DFT results

[LAK on r²SCAN geometries] Ti-doped InGaZnO4 (R3m, 6.25% of Ga sites, 7.7×10²⁰ cm⁻³), Ga/Zn layer-ordered crystal, periodic neutral dopants, pristine r2SCAN cell, no SOC (remark: not checked against measurements): average energy above the valence band maximum of the Ti d level in the conduction band = 3.62 eV, conduction-band Ti d-level bottom (VBM set to zero) = 3.39 eV, top of the Ti-derived d level resonant in the conduction band, referenced to E_v = 3.99 eV, electron occupancy of the resonant Ti d level in the CB = 0.0 %, dopant (Ti) contribution to the Ti d level within the conduction band (CB) = 73 %
[r2SCAN] InGaZnO4:Ti (R3m, 11.1% substitution on the Ga site, [Ti] = 1.4×10²¹ cm⁻³), Ga/Zn layer-ordered crystal, periodic neutral dopants, pristine r2SCAN cell, no SOC (remark: not checked against measurements): average energy above the valence band maximum of the Ti d level in the conduction band = 3.65 eV, conduction-band Ti d-level bottom (VBM set to zero) = 3.38 eV, top of the Ti-derived d level resonant in the conduction band, referenced to E_v = 4.06 eV, electron occupancy of the resonant Ti d level in the CB = 0.0 %, dopant (Ti) contribution to the Ti d level within the conduction band (CB) = 73 %